{"compound": "Pd2AgZn6", "space_group": "P-62m", "method": "MACE-MPA-0 (machine-learned potential)", "bulk modulus [GPa]": 95}